1. Si3C4 (Imm2), N_C (site 6 of 8), N doping level: 6.25%: OFR2 density of states within about 0.4 eV of the Fermi energy 0.096 states/eV per atom
2. Zn2Al3MnS8 (R-3m): DFT (r2SCAN) density of states within about 0.4 eV of the Fermi energy 0.132 states/eV per atom, spin polarization near the Fermi level 99.96 %, largest local spin magnetic moment μ_spin 3.882 Bohr magnetons
3. Sc2CuAuGa2 (Pmc21): DFT (LDA) density of states within about 0.4 eV of the Fermi energy 0.574 states/eV per atom
4. Sr3Ag2In9 (C2/m), In_Sr^{0} (17-fold site), cell size N_atoms = 28: DFT (LDA) density of states within about 0.4 eV of the Fermi energy 0.342 states/eV per atom
5. ScZr2Al (P4/mmm), Hf_Zr, Hf doping level: 12.5%: optPBE-vdW density of states within about 0.4 eV of the Fermi energy 0.984 states/eV per atom
6. Pd5Al6 (C2/m): DFT-PBEsol (remark: doubtful: it relaxed to a cell whose proportions differ from the given one's by over 8%) density of states within about 0.4 eV of the Fermi energy 0.314 states/eV per atom, Voigt–Reuss–Hill shear modulus 59.84 GPa, aggregate Young's modulus Y (VRH) 158.5 GPa, polycrystalline Poisson's ratio ν (Hill average) 0.325, longitudinal wave speed c_L in a polycrystal 5.708 km/s, transverse elastic wave velocity in the polycrystal 2.908 km/s
7. YRhAu2 (P4/mmm), Lu_Y, 1-in-8 replacement: r²SCAN+SOC density of states within about 0.4 eV of the Fermi energy 0.165 states/eV per atom
8. TiNi3Zn2 (P-3m1): HISS density of states within about 0.4 eV of the Fermi energy 0.470 states/eV per atom
9. Mo2RhCo (P4/mmm): DFT (r2SCAN) density of states within about 0.4 eV of the Fermi energy 0.647 states/eV per atom
10. Ca3Ga4Al2 (C2/m): TM density of states within about 0.4 eV of the Fermi energy 0.404 states/eV per atom
11. cubic ferroferric oxide, Si_O, Si doping level: 12.5%: DFT (r2SCAN) (remark: doubtful: the run may have ended in a false, metastable or unconverged electronic or spin state) density of states within about 0.4 eV of the Fermi energy 0.675 states/eV per atom, spin polarization near the Fermi level -56.74 %, net spin magnetisation per cell 23.93 Bohr magnetons, largest local spin magnetic moment μ_spin 3.822 Bohr magnetons
12. NiCu5 (Amm2), V_Cu^{0} (site 1 of 5), cell size N_atoms = 36: DFT (r2SCAN) density of states within about 0.4 eV of the Fermi energy 0.524 states/eV per atom
13. Hf4IrZn3 (Pmmm), V_Hf^{0} (next to 6 Hf, 4 Ir and 4 Zn), cell size N_atoms = 32: DFT (r2SCAN) density of states within about 0.4 eV of the Fermi energy 0.487 states/eV per atom
14. Pt6AuIn (P4/mmm): mBEEF density of states within about 0.4 eV of the Fermi energy 0.835 states/eV per atom
15. NiCu3O6 (Cmmm): DFT-PBEsol density of states within about 0.4 eV of the Fermi energy 0.715 states/eV per atom, spin polarization near the Fermi level -5.78 %, largest local spin magnetic moment μ_spin 0.540 Bohr magnetons
16. Ru2Si (Pnma), Fe_Ru (site 2 of 2), 1-in-16 replacement: DFT (r2SCAN) density of states within about 0.4 eV of the Fermi energy 0.717 states/eV per atom, spin polarization near the Fermi level -1.50 %, net spin magnetisation per cell 2.286 Bohr magnetons, largest local spin magnetic moment μ_spin 2.802 Bohr magnetons